Computed values

formula & space group & system & method & remark & result \\
\hline
W₂CSi & Pmm2, no. 25 & - & LDA & - & formation enthalpy 0.05 eV atom⁻¹ \\
ZnHg₄S₄Se & R3m, no. 160 & - & r²SCAN & without LO-TO splitting & highest Γ-point phonon frequency 312 cm-1 \\
TiCu2Al & Fm-3m & -1% biaxial strain in the (110) plane & EAM (force field) & - & E_strain 1.336 meV per atom; mean in-plane stress σ∥ (positive = tensile) -1.520 GPa \\
GaNiRhSc & F4̄3m, no. 216 & - & HISS & without LO-TO splitting & highest Γ-point phonon frequency 273 cm-1 \\
BaAgF₃ & Pm3̄m, no. 221 & - & HSE06 & - & calculated bandgap energy 1.86 eV \\
KIrO2 & P63/mmc & - & PET-OMAD-S (machine-learned potential) & - & arithmetic mean of the Voigt and Reuss shear moduli 69.90 GPa; E_VRH 177.6 GPa; elastic modulus C11 305.2 GPa; elastic modulus C12 122.2 GPa; elastic modulus C13 53.38 GPa; elastic modulus C33 168.2 GPa \\
Sn₃Cd₂O₈ & C2/m, no. 12 & - & r²SCAN+D3(BJ) & - & ⟨ε∞⟩ 3.962; directionally averaged long-wavelength refractive index 1.991 \\
TiAuZnSi & Pmmm & - & HSE06 & - & B0 138 GPa \\
ZrAu4Ag & C2/m & - & LDA (VWN) & doubtful: the cells may differ in a second way, such as a distortion that only some of them made, so their differences needn't come from the stated change & density of states within about 0.2 eV of the Fermi energy 0.473 states/eV per atom \\
half-Heusler SnAuSc & F4̄3m, no. 216 & -3% [001] uniaxial strain & HSE06 & - & calculated bandgap energy 0.15 eV \\
Zn₃HgMgS₅ & R3m, no. 160 & - & HSE06 & - & atomic volume 21.6 Å³ per atom \\
MgZr4Zn & P4/mmm & - & r²SCAN & - & density of states within about 0.2 eV of the Fermi energy 0.898 states/eV per atom; direction-averaged Drude plasma frequency 3.426 eV; intraband plasma energy for polarisation parallel to the basal plane 3.719 eV; ħω_p,c 2.748 eV; ⟨ρλ⟩ (orientational average) 14.74 10⁻¹⁶ Ω m²; ρλ perpendicular to the c-axis 12.32 10⁻¹⁶ Ω m² \\
CuPtLaCa & P3m1, no. 156 & - & optPBE-vdW & - & formation enthalpy -0.66 eV atom⁻¹ \\
LaO₂ & C2/m, no. 12 & - & r²SCAN & - & formation enthalpy -3.14 eV atom⁻¹ \\
PdSrCl₄ & I4/mcm, no. 140 & - & HSEsol & - & B0 41 GPa \\
Al₄IrSrSi₂ & P4/mmm, no. 123 & - & PET-OMAD-S (machine-learned potential) & - & lowest optical phonon frequency at Γ (imaginary shown as negative) 95.93 cm-1 \\
Pd₈Mo & I4/mmm, no. 139 & - & r²SCAN & - & density of states within about 0.2 eV of the Fermi energy 0.802 states/eV per atom \\
SnScTe & P4/nmm, no. 129 & biaxial ε∥ = -1%, (001) plane & LDA & without LO-TO splitting & highest Γ-point phonon frequency 205 cm-1 \\
Rh₂Sr₂GeSi & P4mm, no. 99 & - & r²SCAN & - & density of states within about 0.2 eV of the Fermi energy 0.494 states/eV per atom; direction-averaged Drude plasma frequency 3.395 eV; intraband plasma energy for polarisation parallel to the basal plane 3.183 eV; ħω_p,c 3.782 eV; ⟨ρλ⟩ (orientational average) 21.68 10⁻¹⁶ Ω m²; ρλ perpendicular to the c-axis 23.93 10⁻¹⁶ Ω m² \\
Sr2Cr3As2O2 & I-4m2 & at 12 GPa & GGA-PBEsol & - & lowest optical phonon frequency at Γ (imaginary shown as negative) 78.44 cm-1 \\
Ti4MoWC4 & Pm & -1.5% biaxial strain in the (001) plane & PET-MAD-S 1.6 (machine-learned potential) & without LO-TO splitting & highest Γ-point phonon frequency 687 cm-1 \\
Au2BrI & P-421m & - & PET-MAD-S 1.6+D3(BJ) (machine-learned potential) & - & arithmetic mean of the Voigt and Reuss shear moduli 8.19 GPa; E_VRH 21.68 GPa; elastic modulus C11 33.04 GPa; elastic modulus C12 15.72 GPa; elastic modulus C13 13.80 GPa; elastic modulus C33 31.55 GPa \\
CuAgCaSi₂ & I4̄m2, no. 119 & at 6 GPa & r²SCAN & - & atomic volume 16.6 Å³ per atom \\
Li₂CaBaP₂ & P3̄m1, no. 164 & - & r²SCAN & - & atomic volume 22.1 Å³ per atom \\